Simulation summary

LaAl2Si2 in P-3m1, neutral Al-on-Si antisite, 45-atom cell; GGA-PBEsol; average DOS within approximately ±0.4 eV of the Fermi level: 0.346 states/eV per atom
W2Ir3Co3 in P-6m2, neutral Ir_Co center, 24-atom cell; HSE; average DOS within approximately ±0.4 eV of the Fermi level: 0.275 states/eV per atom; spin polarization P close to the Fermi level: 6.00 %; maximum spin magnetic moment on a single atom: 1.857 Bohr magnetons
Cu3AsS4 in P-43m, W_As center, 1 in 4; GGA-PBEsol; average DOS within approximately ±0.4 eV of the Fermi level: 0.290 states/eV per atom
Ca2AgIn8 in P4/mmm, neutral V_In center (site 2 of 3), 33-atom cell; r²SCAN; average DOS within approximately ±0.4 eV of the Fermi level: 0.407 states/eV per atom
Mn4AuC2As in P-6m2, neutral V_C center, 32-atom cell; GGA-PBEsol; average DOS within approximately ±0.4 eV of the Fermi level: 0.602 states/eV per atom; spin polarization P close to the Fermi level: -13.73 %; total spin moment per cell: 34.46 Bohr magnetons; maximum spin magnetic moment on a single atom: 2.647 Bohr magnetons
Ru3Rh2Co5 in P3m1, Ga substituting for Co (site 5 of 5), 6.67% Ga; r²SCAN; average DOS within approximately ±0.4 eV of the Fermi level: 1.059 states/eV per atom; spin polarization P close to the Fermi level: -13.02 %; total spin moment per cell: 24.96 Bohr magnetons; maximum spin magnetic moment on a single atom: 1.997 Bohr magnetons
PtTe2 in P-3m1, Sb_Pt center, 1 in 9; SG4 (remark: doubtful: it relaxed to a cell whose proportions differ from the given one's by over 8%); average DOS within approximately ±0.4 eV of the Fermi level: 0.404 states/eV per atom
TiMoSeTe3 in P-1; r²SCAN; average DOS within approximately ±0.4 eV of the Fermi level: 0.584 states/eV per atom